DFT results

bixbyite In2O3, (Al_In–Al_In) defect complex, charge +1, spin 1/2, on the In site with 6 O at a mean 2.18 Å and the In site with 6 O at a mean 2.19 Å, about C1 symmetry, nucleus: In with 6 O at 2.11 to 2.32 Å, 2.32 Å from the atom with the most spin; r2SCAN on HSE06 geometries; quadrupole coupling eQVzz/h of ¹¹⁵In -151 MHz; net spin on the atom (in its Voronoi cell) -0.007 electrons